First-principles data

Calculations on tin-site zinc (ZnSn) (next to 6 Pd and 3 Pt) in PdPtSn (P$\bar{6}$2m, No. 189) (1/9 substitution) with r²SCAN yield a length of lattice vector a of 7.302 Å, a lattice parameter c of 3.324 Å, an average nearest-neighbor distance at the 9-coordinate dopant site of 2.705 Å and a ΔV$_{atom}$/V$_{atom}$ of -1.858 %.